Computed values

Within r2SCAN + Landauer transport, Co substituting for Ru at the Σ5 (310)[001] symmetric tilt grain boundary in CsCl-type RuAl (1.18 solute atoms per nm²) (remark: this method missed its lab check on pure metals' clean boundaries; what a magnetic solute adds depends strongly on the functional; may not be converged) is found to have a specific resistance added to the clean boundary's of -0.21 fΩ m², a specific resistance of 2.19 fΩ m², a mean electron reflection probability of 74.1 % and a Landauer conductance per area of 0.3388 ×10¹⁵ S/m².

Al at the Σ5(001) twist GB in fcc Ir (substituted for Ir, areal solute concentration 2.71 atoms/nm²) was studied in PBEsol + Landauer transport (remark: the same calculation in r2SCAN missed its lab check on pure metals' clean boundaries; may not be converged), where its specific resistance added to the clean boundary's equals 0.121 fΩ m², its specific resistance equals 0.722 fΩ m², its mean electron reflection probability equals 59.6 % and its Landauer conductance per area equals 0.8249 ×10¹⁵ S/m².

C on the Si site at the (110) twin boundary in MnP-type NiSi (1.47 at/nm² of solute) was studied in PBEsol + Landauer transport (remark: the same calculation in r2SCAN missed its lab check on pure metals' clean boundaries), where its specific resistance added to the clean boundary's equals 0.33 fΩ m², its specific resistance equals 1.48 fΩ m², its mean electron reflection probability equals 47.7 % and its Landauer conductance per area equals 0.3227 ×10¹⁵ S/m².

interstitial C at the asymmetric 33.6° grain boundary (-2 -13 5)/(-3 -3 2) (Σ33) in bcc Mo (site ranked 48 of 76 from the most stable by a learned potential, 0.72 solute atoms per nm²) was studied in r2SCAN + Landauer transport (remark: this method missed its lab check on pure metals' clean boundaries), where its specific resistance added to the clean boundary's equals 0.078 fΩ m², its specific resistance equals 0.916 fΩ m², its mean electron reflection probability (incident from the (-2 -13 5) grain) equals 53.0 %, its mean electron reflection probability (incident from the (-3 -3 2) grain) equals 52.3 % and its Landauer conductance per area equals 0.5748 ×10¹⁵ S/m².